We ran r2SCAN meta-GGA on Sc2VPt9 [P4/mmm] and found that its bulk modulus is 230 GPa.
We ran r2SCAN meta-GGA on RbCu2(SO4)2(OH)·H2O [Cm, No. 8] and found that its m*_h,b is 5.3 mₑ and its effective mass of holes at 8° to the a-axis is 6.0 mₑ.
When Pd4Sr2Ge3P [P-4m2, No. 115] is calculated with r2SCAN meta-GGA, the absorption cross section per unit volume of a small sphere in water from 400 to 700 nm is 34 μm²/μm³ and the absorption cross section per unit volume of a small sphere in water from 700 to 1350 nm is 4.3 μm²/μm³.
When Al5PdRhCa [Imm2, No. 44] is calculated with r2SCAN meta-GGA, the perceptual lightness L* is 80, the a* is 2, the CIE 1976 b* coordinate is 4 and the chroma (C*_ab) is 5.